formula & system & functional & H···F distance to the nearest acceptor that the F–H bond points toward [Å] & D···A distance (F–H···F, nearest acceptor faced by the bond) [Å] & F-H···F angle to the nearest acceptor that the F-H bond points toward [deg] \\
\hline
cubic calcium difluoride & H$_{\mathrm{i}}$-Na$_{\mathrm{Ca}}$ complex, charge 0, C2v symmetry, atom: the defect's H, with 2 F, 1 Na and 1 Ca as neighbours & r2SCAN & 1.13 & 2.26 & 170 \\